## bare Ru(0001), tricarbonyl(trimethylenemethane)ruthenium adsorbed on a full inhibitor layer of CF3C2H4SH (bound by CF3C2H4SH → C3H4SF3* + ½ H2; 5.7 per nm²), 1.57 nm² cell
rev-vdW-DF2//r2SCAN+rVV10 results
remark: not checked against measurements
energy change on adsorption of the intact molecule (negative if bound): -0.23 eV